| crystal | symmetry | method | remark | result |
|---|---|---|---|---|
| Ga5SbAs6 | Pmm2 | revPBE+D3 | doubtful: it includes the strain energy of another functional's geometry | heat of formation -0.20 eV per atom |
| Ag3In5Sn3Sb | Amm2 | PET-OMat-S (machine-learned potential) | doubtful: it relaxed to a cell whose proportions differ from the given one's by over 8%; without LO-TO splitting | maximum zone-center phonon frequency (no LO-TO splitting) 135 cm⁻¹ |